{"formula": "Ta₃Ru₂Al", "sg": "P4/mmm, #123", "xc": "SevenNet-l3i5 (machine-learned potential)", "lowest optical phonon at the zone centre (negative if imaginary) [cm⁻¹]": 37.75}
{"formula": "CuAsO₂", "sg": "P-1, #2", "xc": "rVV10", "lowest optical phonon at the zone centre (negative if imaginary) [cm⁻¹]": 58.68}
{"formula": "Au₂Ag₃", "sg": "R-3m, #166", "xc": "DFT (PBEsol)", "lowest optical phonon at the zone centre (negative if imaginary) [cm⁻¹]": 36.04}
{"formula": "Zr₂Ni₂Ag", "sg": "P4/mbm, #127", "xc": "PET-OMat-S (machine-learned potential)", "lowest optical phonon at the zone centre (negative if imaginary) [cm⁻¹]": 74.17}
{"formula": "SrAc2S2H4", "sg": "I4/mmm", "xc": "PET-MAD-S 1.6+D3(BJ) (machine-learned potential)", "lowest optical phonon at the zone centre (negative if imaginary) [cm⁻¹]": 57.57}
{"formula": "K₂TlVSe₄", "sg": "I-42m, #121", "xc": "DFT (PBEsol)", "lowest optical phonon at the zone centre (negative if imaginary) [cm⁻¹]": 42.27}
{"formula": "Pt₇Ga₂Sn", "sg": "I4/mmm, #139", "xc": "DFT (PBEsol)", "lowest optical phonon at the zone centre (negative if imaginary) [cm⁻¹]": 58.75}
{"formula": "V₆Mo", "sg": "C2/m, #12", "xc": "PET-MAD-S 1.6 (machine-learned potential)", "lowest optical phonon at the zone centre (negative if imaginary) [cm⁻¹]": 163.3}
{"formula": "Zr₂TiAu", "sg": "P4/mmm, #123", "xc": "PET-OMAD-S (machine-learned potential)", "lowest optical phonon at the zone centre (negative if imaginary) [cm⁻¹]": 86.62}
{"formula": "Mg2TaN3", "sg": "C2/c", "xc": "DFT (PBEsol)", "lowest optical phonon at the zone centre (negative if imaginary) [cm⁻¹]": 118.8}
{"formula": "HfZr2S3Se3", "sg": "R3", "xc": "PET-OMAD-S+D3(BJ) (machine-learned potential)", "lowest optical phonon at the zone centre (negative if imaginary) [cm⁻¹]": 68.69}
{"formula": "Ca₂RhGeSn", "sg": "C2/m, #12", "xc": "PET-MAD-S 1.6 (machine-learned potential)", "lowest optical phonon at the zone centre (negative if imaginary) [cm⁻¹]": 63.33}
{"formula": "YScAuAg", "sg": "F-43m, #216", "xc": "DFT (PBEsol)", "lowest optical phonon at the zone centre (negative if imaginary) [cm⁻¹]": 52.33}
{"formula": "Ca₂AuO₂Br", "sg": "R-3m, #166", "xc": "DFT (PBEsol)", "lowest optical phonon at the zone centre (negative if imaginary) [cm⁻¹]": 70.51}
{"formula": "LiScPdSn", "sg": "F-43m, #216", "xc": "DFT (PBEsol)", "lowest optical phonon at the zone centre (negative if imaginary) [cm⁻¹]": 151.0}
{"formula": "TiAgCuAl", "sg": "P4mm", "xc": "DFT (PBEsol)", "lowest optical phonon at the zone centre (negative if imaginary) [cm⁻¹]": 123.5}